First-principles data

Q: What does r2SCAN+rVV10 give for NbO(SeO3)F (C2/c)?
A: The theoretical density is 4.47 g/cm3, the formation energy ΔE_cp relative to the most competing phases is 30 meV per atom and the cohesive energy (E_coh) is 5.18 eV/atom.

Task: estimate the DFT (r2SCAN) result for AIS (AgInS2) (R3m).
Answer: theoretical density 5.43 g/cm3, formation energy ΔE_cp relative to the most competing phases 60 meV per atom and cohesive energy (E_coh) 3.30 eV/atom
When AgInS2 (chalcopyrite, I-42d) is measured, the density is 5 g/cm³ (low-temperature form).

Q: What does DFT (r2SCAN) give for spinel magnesium scandium selenide?
A: The theoretical density is 4.09 g/cm3, the formation energy ΔE_cp relative to the most competing phases is -6 meV per atom and the cohesive energy (E_coh) is 4.67 eV/atom.

Q: What does r2SCAN+U give for MnO (P63/m)?
A: The theoretical density is 3.68 g/cm3 and the formation energy ΔE_cp relative to the most competing phases is 101 meV per atom.
When MnO (Fm-3m) is measured, the density is 5.44 g/cm³ (given as specific gravity).

Task: estimate the r2SCAN+U+rVV10 result for TiPtSF6 (P-1).
Answer: theoretical density 4.80 g/cm3 and formation energy ΔE_cp relative to the most competing phases 57 meV per atom

Task: estimate the DFT (r2SCAN) result for AgNbLa2 (Pmma).
Answer: theoretical density 7.13 g/cm3, formation energy ΔE_cp relative to the most competing phases 258 meV per atom, cohesive energy (E_coh) 4.17 eV/atom and electronic DOS g(E_F) 0.99 per eV per atom

Q: What does DFT (r2SCAN) give for SnCa3O4 (Pmc21)?
A: The theoretical density is 4.14 g/cm3, the formation energy ΔE_cp relative to the most competing phases is 72 meV per atom, the cohesive energy (E_coh) is 5.34 eV/atom and the electronic DOS g(E_F) is 0.02 per eV per atom.

Task: estimate the r2SCAN+rVV10 result for AgSi3As5 (C2/m).
Answer: theoretical density 4.54 g/cm3, formation energy ΔE_cp relative to the most competing phases 34 meV per atom and cohesive energy (E_coh) 3.72 eV/atom

Q: What does DFT (r2SCAN) give for AlCoMn (Cmcm)?
A: The theoretical density is 6.34 g/cm3, the formation energy ΔE_cp relative to the most competing phases is 45 meV per atom, the cohesive energy (E_coh) is 4.20 eV/atom and the electronic DOS g(E_F) is 0.26 per eV per atom.

Task: estimate the r2SCAN+rVV10 result for TiCo3S5 (P-3m1).
Answer: theoretical density 4.65 g/cm3, formation energy ΔE_cp relative to the most competing phases 26 meV per atom, cohesive energy (E_coh) 4.75 eV/atom and electronic DOS g(E_F) 0.24 per eV per atom

Task: estimate the DFT (r2SCAN) result for Bi3NiCs5 (Cmcm) (non-spin-polarized).
Answer: theoretical density 5.14 g/cm3, cohesive energy (E_coh) 1.96 eV/atom and electronic DOS g(E_F) 0.659 per eV per atom

Q: What does r2SCAN+U give for Al2NiO5 (P4/mmm)?
A: The theoretical density is 3.73 g/cm3, the formation energy ΔE_cp relative to the most competing phases is 357 meV per atom and the electronic DOS g(E_F) is 0.56 per eV per atom.

Q: What does r2SCAN+rVV10 give for MnFeSe2I (C2/m)?
A: The theoretical density is 5.24 g/cm3 and the cohesive energy (E_coh) is 3.62 eV/atom.

Q: What does DFT (r2SCAN) give for Sn2RhCr (P4/mmm)?
A: The theoretical density is 8.93 g/cm3, the formation energy ΔE_cp relative to the most competing phases is 247 meV per atom, the cohesive energy (E_coh) is 3.92 eV/atom and the electronic DOS g(E_F) is 0.66 per eV per atom.

Q: What does r2SCAN+rVV10 give for AlC (P3m1)?
A: The theoretical density is 2.79 g/cm3, the formation energy ΔE_cp relative to the most competing phases is 188 meV per atom, the cohesive energy (E_coh) is 5.74 eV/atom and the electronic DOS g(E_F) is 0.15 per eV per atom.

Q: What does r2SCAN+rVV10 give for Ag3Sc2Sb3 (Im-3m)?
A: The theoretical density is 7.77 g/cm3, the formation energy ΔE_cp relative to the most competing phases is 176 meV per atom, the cohesive energy (E_coh) is 3.68 eV/atom and the electronic DOS g(E_F) is 0.58 per eV per atom.